Computed values

Q: What does r2SCAN ΔSCF on r2SCAN+rVV10 geometries give for a surface Al atom (bonded to 2 F and 3 O, and to Cl of the adsorbate; 3.3 Å below the adsorbate-free surface's top heavy atom) beside intact adsorbed TiCl4 on Al<sub>2</sub>O<sub>3</sub> (amorphous, 7.2 surface F per nm²) (coverage 0.90 per nm²) (remark: its lab check passed, but had no case like this; one small patch, and a learned potential made the glass; the surface is metastable, as it has a lower form; partly dissociated, with a bond stretched by over 18%; a bond of the surface opens)?
A: The core-level Al 2p3/2 binding-energy shift (relative to the substrate's own line) is 0.49 eV, the initial-state part of the Al 2p3/2 shift (relative to the substrate's own line) is 0.52 eV and the final-state (screening) part of the Al 2p3/2 shift (relative to the substrate's own line) is -0.03 eV.